Calculations on the (100) facet of monoclinic In₂Se (space group C2/m, No. 12) (slab thickness = 9.1 Å) with DFT-PBEsol yield a mean distance to the nearest neighbour of 2.854 Å, a distance between the film's outermost nuclei of 7.225 Å and a shortest distance between two atoms of 2.685 Å. Calculations on the (001) surface of Ta4TiC5 (space group Immm) (7.8 Å film) with DFT (r2SCAN) yield a mean distance to the nearest neighbour of 2.151 Å, a distance between the film's outermost nuclei of 6.252 Å and a shortest distance between two atoms of 2.088 Å.